First-principles data

aqueous cleavage of the Si-Cl bond of Si(SiH3)3-Cl (a cluster model of silicon after a halogen's etch) by water (helped by F⁻), 1 M etchant, +3 explicit H2O, direct reaction, no adduct formed by ωB97M-V/SMD//B3LYP-D4 (remark: this method missed its lab check; another of the molecules may react from a side branch more easily; rough, as its top isn't a saddle) → Gibbs energy barrier at 25 °C (largest rise from the reactants or any minimum reached first) 36.2 kJ/mol, log10 of the Eyring rate per bond in s⁻¹ (25 °C, 1 mol/L of etchant) 6.5
oxygen vacancy near the a-SiO2/a-InGaZnO4 interface (model 2), d_int = 1.2 Å (in a-InGaZnO4, from interface #1) by TASK (remark: one site in one model; one charge is only metastable; the defect moves or rebonds away from this site; an unsure charge correction; a lower structure may be missing; the same calculation in HSE06 missed its lab check) → transition level above valence band of amorphous InGaZnO4 (+2/+1) 5.16 eV, transition level above valence band of amorphous InGaZnO4 (+2/0) 3.20 eV
SiH3N(CH3)2* → N(CH3)2* + SiH3* step on Si-terminated C54 TiSi2(111) at an Ti pre-coverage of 17.6 nm⁻², 1.36 nm² surface supercell by r²SCAN+rVV10//rev-vdW-DF2 (remark: the same calculation in rev-vdW-DF2 missed its lab check on clean surfaces' barriers; the program warned about an electronic state; an adsorbed state may be short-lived; it may split as it lands) → activation barrier from the adsorbed reactant 0.20 eV
Sc2O3 with an amorphous structure, one Kr atom, most favorable site in one cell, center to nearest glass atom 0.98 Å before insertion, shortest contact after insertion 2.66 Å for Kr–O by r²SCAN on r²SCAN+rVV10 geometries (remark: not checked against measurements; a learned potential made the glass; bonds of the glass change) → solution energy (from the free gas, negative if bound) 3.06 eV
an extra Mg atom in amorphous Ru70Ta30, relaxed from the largest voids, mean over sites by r²SCAN (remark: a learned potential made the glass) → Bader charge of Mg (at the easiest hop's saddle) 1.55 e, Bader volume of Mg (at the easiest hop's saddle) 5.0 Å³, magnetic moment of Mg (at the easiest hop's saddle) 0 μB, distance from Mg to its nearest atom (at the easiest hop's saddle) 2.45 Å
ferroelectric LN, interstitial Cl by DD-RSH-CAM (remark: a lower state may be missing; a further charge may be stable; this method missed its lab check) → lowest stable charge -1 e
OH-terminated anatase TiO2(001) (4.7 terminal OH nm⁻²), surface O atom (bonded to H and Ti, and to Al of the adsorbate; donating an H bond to O; 0.1 Å below the adsorbate-free surface's top heavy atom) beside the adsorbed product of the step O-H* + AlMe3 → O-AlMe2* + CH4, 0.78 nm⁻² coverage by PBEsol ΔSCF on r²SCAN+rVV10 geometries (remark: its lab check passed, but had no case like this; the real surface's full reconstruction is left out; the product may have lower forms) → core-level O 1s binding energy (from the vacuum level of the adsorbate-free surface, calibrated to one measured line) 537.02 eV, core-level O 1s binding-energy shift (relative to the substrate's own line) 1.33 eV
reaction Ir(MeCp)(chd)* → Ir(cyclo[CH2CHCHCHCHCH])(MeCp)* + H* on Ir(111) precovered with 5.6 CO per nm², 1.61 nm² cell, chd: 1,3-cyclohexadiene by harmonic transition-state theory on optB88-vdW//rev-vdW-DF2 (remark: the same calculation in rev-vdW-DF2 missed its lab check on clean surfaces' barriers; includes a transfer of charge that depends on the cell, and is probably overstated; may be too fast, as any rise to the separated fragments isn't counted) → log10 of the forward rate constant in s⁻¹ (200 °C) 11.6, log10 of the forward rate constant in s⁻¹ (300 °C) 11.7, log10 of the forward rate constant in s⁻¹ (400 °C) 11.8
Ti36Si24N40 as a non-crystalline solid, simulated melt quench, clamped nuclei by PBEsol + Kubo-Greenwood (remark: the same calculation in r2SCAN missed its lab check on glasses; the true value may be far higher, owing to localization; glasses richer in Si come out far too low; quenched so fast that a real film may be bonded otherwise; not fully relaxed; a learned potential made the glass) → residual resistivity 301 μΩ cm
In-Ga-O in the amorphous phase (In:Ga at. ratio 1:5), O atom (bonded to 1 In and 2 Ga at 1.87 to 2.08 Å), pristine, quenched model 3 by r²SCAN (remark: such values missed their lab check; a learned potential made the glass) → quadrupole coupling C_Q of ¹⁷O 6.31 MHz, field-gradient asymmetry η 0.28
Ni2Al3 (P-3m1), interstitial B, most stable site, B takes a site of Ni and pushes that atom out, B next to 8 Al and 3 Ni, host Ni displaced off the lattice sites by r²SCAN → vibrational energy ħω of B in the fixed host (lowest of three modes) 34 meV, vibrational energy ħω of B in the fixed host (middle of three modes) 35 meV, vibrational energy ħω of B in the fixed host (highest of three modes) 39 meV
the gas-phase ligand exchange SiHCl2CH3 + Al(CH3)3 → SiCl2(CH3)2 + AlH(CH3)2 by transition-state theory with Eckart tunneling on PW6B95-D3(BJ)//ωB97X-D3(BJ) (remark: not checked against measurements) → log10 of the rate constant in cm³ molecule⁻¹ s⁻¹ (100 °C, high-pressure limit) -26.7, log10 of the rate constant in cm³ molecule⁻¹ s⁻¹ (200 °C, high-pressure limit) -24.4, log10 of the rate constant in cm³ molecule⁻¹ s⁻¹ (300 °C, high-pressure limit) -22.9, log10 of the rate constant in cm³ molecule⁻¹ s⁻¹ (400 °C, high-pressure limit) -21.7
ZrSSe(Se-Zr-S)/ZrS2 in AbC CbA stacking, ZrSSe on top and its atoms listed from the bottom, atomic planes listed from the bottom, A/B/C for anions, layers strained to share one in-plane unit cell by rev-vdW-DF2 (remark: not checked against measurements) → electrostatic potential step (vacuum above minus below) 87.5 mV
substitutional C on the Si site near the SiO2/4H-SiC(11-20) interface, a-SiO2 side, 2.1 Å from interface 2, site with 4 O nearest neighbors by HSE (remark: one site in one model; involves a charge that breaks a bond of the interface's own; this method missed its lab check) → isotropic C-13 hyperfine coupling of the atom with the most spin (charge state -1) 65.7 MHz
aqueous conversion of [Ti(NH3)(OH)4(H2O)] (distorted octahedral, singlet) to [TiO(NH3)(OH)2] (tetrahedral, singlet), balanced with H2O(l) by LC-ωPBE-D3(BJ)/SMD//B3LYP-D4 with no outer waters (remark: not checked against measurements) → standard Gibbs energy change at 25 °C -9.1 kJ/mol
monoclinic ZrO2 (P21/c), Cl on O's site next to Nb on Zr's site, charge -1, spin 1/2, on the O site with 3 Zr at a mean 2.09 Å, about C1 symmetry, nucleus: Zr with 7 O at 2.06 to 2.30 Å, 3.4 Å from the atom with the most spin by DD-PBE0 on HSE06 geometries (remark: hardly checked against measurements for such a metal; the isotropic part is numerically unsure by about 3 MHz; the isotropic part lacks core polarization) → isotropic ⁹¹Zr hyperfine coupling a -5.65 MHz
Cu(111) clean surface, reaction AlMe2(OiPr) → AlMe(OiPr)* + Me* (dissociative adsorption), surface cell area 0.88 nm² by r²SCAN+rVV10 → Bader charge of the reacting Cu atom at the transition state 0.00 e, Bader charge of the reacting Al atom at the transition state 2.19 e, Bader charge of the reacting C atom at the transition state -0.39 e
RuO4 adsorbed on the bare (111) facet of Ni, molecular adsorption, coverage 1.20 nm⁻² by rev-vdW-DF2 → shortest bond from adsorbate Ru to surface Ni 2.64 Å
hexagonal La2O3 (P-3m1), Ge on La's site next to a vacancy of O, charge 0, spin 1/2, on the O site with 4 La at a mean 2.39 Å, about Cs symmetry by PBEsol on HSE06 geometries (remark: this charge is never the stable one) → net spin on all the Ge atoms 0.47 electrons, net spin on all the La atoms 0.24 electrons, net spin on all the O atoms 0.29 electrons
bare α-Al2O3(0001), N atom (in NH2; bonded to 2 H, and to Al of the surface) of the adsorbed product of the step NH3 → NH2* + H* (NH3 dissociates at a bond to H), coverage 0.73 per nm² by PBEsol ΔSCF on r²SCAN+rVV10 geometries (remark: not checked against measurements; the product may have lower forms) → core-level N 1s binding-energy shift (relative to N bonded to 3 H in gaseous NH3) -3.08 eV
reaction Hf(cyclo[CCHCHCHCH])(NH)* → Hf(cyclo[CCHCHCHCH])* + NH* on Hf/N-terminated HfN(100) by harmonic transition-state theory on r²SCAN+rVV10//rev-vdW-DF2 (remark: the same calculation in rev-vdW-DF2 missed its lab check on barriers) → log10 of the forward rate constant in s⁻¹ (200 °C) -11.6, log10 of the forward rate constant in s⁻¹ (300 °C) -7.4, log10 of the forward rate constant in s⁻¹ (400 °C) -4.5, log10 of the backward rate constant in s⁻¹ (300 °C, per site at unit coverages) 9.5
SrTiO3 (perovskite, 8 f.u. cell, 2 Na in place of Sr, 2 Nb in place of Ti), space group P1, single quasi-random configuration, relaxed stress-free cell by r²SCAN+rVV10 (remark: not checked against measurements; functionals give different space groups) → mean bond length of Nb 1.973 Å, shortest bond of Nb 1.938 Å, effective coordination number of Nb 5.9, largest displacement of Nb from its ideal site 0.07 Å, largest displacement of O from its ideal site 0.41 Å
cubic gold (Au) (Fm-3m, #225), freestanding 0.71 nm (111) film, 3 layers of atoms, upper face decorated with ordered hydrogen adatoms (6.8 nm⁻²), J ∥ [1-21], T = 300 K by RPBE on rescaled r²SCAN geometries (remark: not checked against measurements) → ballistic conductance per width 6.11 G₀/nm, ballistic conductance per cross-sectional area 0.651 ×10¹⁵ S/m², ratio to the bulk's ballistic conductance per area 0.779, ratio to the bulk's conductivity (at the same constant relaxation time) 0.586, ratio to the clean film's ballistic conductance (along the same crystal direction) 0.751
hydroxylated wurtzite ZnO(0001) (5.6 bridging OH/nm²), C atom (in C10H14InO4; bonded to 3 H and C; one of 4 alike) of the adsorbed product of the step O-H* + In(acac)3 → O-In(acac)2* + Hacac, 0.92 nm⁻² coverage by r²SCAN ΔSCF on r²SCAN+rVV10 geometries (remark: not checked against measurements; the slab has an unscreened polarization field; the product may have lower forms) → core-level C 1s binding-energy shift (relative to C bonded to 3 H and C in gaseous In(acac)3) -1.39 eV, initial-state part of the C 1s shift (relative to C bonded to 3 H and C in gaseous In(acac)3) -0.55 eV, final-state (screening) part of the C 1s shift (relative to C bonded to 3 H and C in gaseous In(acac)3) -0.84 eV